Calculated properties

Within DFT-PBEsol, Hf2N2O in Cmcm (on the lattice of Ti2N2O) is found to have a mean nearest-neighbour distance of 1.983 Å and an average of the 4 shortest interatomic distances from the Hf site of 2.063 Å.

rhombohedral HfNbCSi in R3m (lattice parameters set to TiNbCSi values) was studied in DFT-PBEsol, where its mean nearest-neighbour distance equals 2.282 Å and its average of the 3 shortest interatomic distances from the Hf site equals 2.176 Å.

A sheet of ZrS2 (+1.5% biaxial strain in its plane) was studied in DFT-r2SCAN, where its mean nearest-neighbour distance equals 2.582 Å, its z_max − z_min of the atomic positions equals 2.821 Å, its shortest center-to-vertex distance in the Zr coordination polyhedron equals 2.582 Å and its longest center-to-vertex distance in the Zr coordination polyhedron equals 2.582 Å.

Within DFT (LDA), an isolated sheet of MgGe₂O₃ is found to have a mean nearest-neighbour distance of 1.960 Å, a z_max − z_min of the atomic positions of 1.973 Å, a unit cell dimension a of 5.212 Å, a lattice parameter b of 15.54 Å and an average of the 4 shortest interatomic distances from the Ge site of 2.061 Å.

Within DFT-r2SCAN, an isolated sheet of Bi₂Se₃ (bismuth triselenide) is found to have a mean nearest-neighbour distance of 2.903 Å, a z_max − z_min of the atomic positions of 6.995 Å, a unit cell dimension a of 4.156 Å and an avg. 1NN shell distance (Se site) of 2.974 Å.

Within DFT-r2SCAN, orthorhombic Tl₃B₂Ta₂NbO₁₂ in Amm2 (lattice parameters set to K₃B₂Ta₂NbO₁₂ values) is found to have a mean nearest-neighbour distance of 1.840 Å and an average of the 17 shortest interatomic distances from the Tl site of 3.082 Å.

PbSiCSn in Pmm2 (on the lattice of GeSiCSn) was studied in DFT-PBE, where its mean nearest-neighbour distance equals 2.110 Å and its average of the 2 shortest interatomic distances from the Pb site equals 2.531 Å.

Within DFT-PBE, rhombohedral LuInGa₂O₆ in R3 (lattice parameters set to ScInGa₂O₆ values) is found to have a mean nearest-neighbour distance of 2.030 Å and an average of the 6 shortest interatomic distances from the Lu site of 2.192 Å.

Within DFT (LDA), monoclinic In₂AlPAs₂ in Cm (+1.6% [010] uniaxial strain, lateral dimensions fixed) is found to have a mean nearest-neighbour distance of 2.449 Å, a shortest center-to-vertex distance in the Al coordination polyhedron of 2.351 Å and a longest center-to-vertex distance in the Al coordination polyhedron of 2.478 Å.

monoclinic ordered InTe₀.₅Se₀.₅ in Cm (shear strain of +2.25% between the [001] and [010] directions) was studied in r²SCAN+D3(BJ), where its mean nearest-neighbour distance equals 2.698 Å, its shortest center-to-vertex distance in the In coordination polyhedron equals 2.651 Å and its longest center-to-vertex distance in the In coordination polyhedron equals 2.840 Å.

rhombohedral CrMoN₂ in R3̄m (lattice parameters set to TiMoN₂ values) was studied in DFT-PBE, where its mean nearest-neighbour distance equals 2.116 Å and its average of the 6 shortest interatomic distances from the Cr site equals 2.088 Å.

orthorhombic Cu₂FeSnSe₄ (copper iron tin selenide) in Fmm2 (-2.4% biaxial strain parallel to (100), zero out-of-plane strain) was studied in DFT-PBE, where its mean nearest-neighbour distance equals 2.410 Å, its shortest center-to-vertex distance in the Se coordination polyhedron equals 2.374 Å and its longest center-to-vertex distance in the Se coordination polyhedron equals 2.639 Å.